Compound	System	Functional	Remark	Result
isolated slab with 6 metal-atom layers built from bulk ferroelectric Pca21 HfO2 in the (100) orientation	polar axis c, with 4 H2O taken up on each face per 25 Å² cell	r2SCAN+rVV10	not checked against measurements	Δd_1,2/d_bulk (cation layers counted from the surface, average of both surfaces) 0.1 %; Δd_2,3/d_bulk (cation layers counted from the surface, average of both surfaces) 0.0 %; Δd_3,4/d_bulk (cation layers counted from the surface, average of both surfaces) 0.0 %
isolated slab with 8 metal-atom layers built from bulk ferroelectric Pca21 Hf0.5Zr0.5O2 in the (011) orientation	polar axis c, Hf and Zr in alternate planes, with 1 × (O replaced by N on the positive face and O replaced by F on the negative face) per 37 Å² cell	r2SCAN+rVV10	not checked against measurements	relaxation of the metal-layer spacing d_1,2 compared with the bulk crystal (first layer on the positive side of the polarization) -27.7 %; relaxation of the metal-layer spacing d_2,3 compared with the bulk crystal (first layer on the positive side of the polarization) 11.8 %; relaxation of the metal-layer spacing d_3,4 compared with the bulk crystal (first layer on the positive side of the polarization) -3.4 %; relaxation of the metal-layer spacing d_4,5 compared with the bulk crystal (first layer on the positive side of the polarization) 2.7 %; relaxation of the metal-layer spacing d_5,6 compared with the bulk crystal (first layer on the positive side of the polarization) -2.2 %; relaxation of the metal-layer spacing d_6,7 compared with the bulk crystal (first layer on the positive side of the polarization) 4.5 %
m-ZrO2 (110) slab in vacuum (P21/c, 8 cation layers)	with 3 H2O taken up on each face per 39 Å² cell	r2SCAN+rVV10	not checked against measurements	Δd_1,2/d_bulk (cation layers counted from the surface, average of both surfaces) 3.7 %; Δd_2,3/d_bulk (cation layers counted from the surface, average of both surfaces) -2.1 %; Δd_3,4/d_bulk (cation layers counted from the surface, average of both surfaces) 2.2 %; Δd_4,5/d_bulk (cation layers counted from the surface, average of both surfaces) -1.0 %
unsupported ultrathin film of rutile-phase TiO2 (P42/mnm) consisting of 10 cation planes parallel to (001)	2×2 cell, with 4 HCl taken up on each face per 84 Å² cell	r2SCAN+rVV10	not checked against measurements	Δd_1,2/d_bulk (cation layers counted from the surface, average of both surfaces) -18.2 %; Δd_2,3/d_bulk (cation layers counted from the surface, average of both surfaces) 16.9 %; Δd_3,4/d_bulk (cation layers counted from the surface, average of both surfaces) -14.1 %; Δd_4,5/d_bulk (cation layers counted from the surface, average of both surfaces) 13.8 %; Δd_5,6/d_bulk (cation layers counted from the surface, average of both surfaces) -12.8 %